- IrTe6I3 (space group R-3c): hybrid DFT (HSE06) theoretical band gap 1.31 eV